First-principles data

LDA run on Li₇Ni₂ in P3̄1m (remark: doubtful: it includes the strain energy of another functional's geometry) finished: E_f = 0.1 eV atom⁻¹
r2SCAN+D3(BJ) run on C10H8N2Te2 in P21/c finished: theoretical lowest direct bandgap = 2.638 eV
r2SCAN run on Ga2SiSe in Aem2 (remark: doubtful) finished: me* = 0.10 m_e
PET-OMat-S (machine-learned potential) run on MnSO₄ (manganous sulfate) in Cmcm, -1.2% (001) biaxial strain finished: E_strained − E_unstrained = 1.532 meV per atom, mean in-plane normal stress in the tension-positive convention = -1.623 GPa
HSE06 run on MnSe in P63/mmc (remark: not the ground state; doubtful: it relaxed to a cell whose proportions differ from the given one's by over 8%) finished: magnetic moment per atom = 2.5 μB/atom
AM05 run on Mo2S3 in P21/m, +2.25% biaxial strain in the (001) plane, other dimensions held (remark: doubtful: the average over energy may be far from the value at the Fermi level itself, and can even change the other way) finished: density of states N(E) averaged over approximately EF ± 0.2 eV = 0.447 states/eV per atom
HSE06 run on Tl2NbSCl5 in I4mm finished: E_f = -1.2 eV atom⁻¹
PBEsol run on La₂PdAl in P4/mmm finished: density of states N(E) averaged over approximately EF ± 0.2 eV = 0.869 states/eV per atom, Fermi velocity averaged over the Fermi surface = 4.212 10⁵ m/s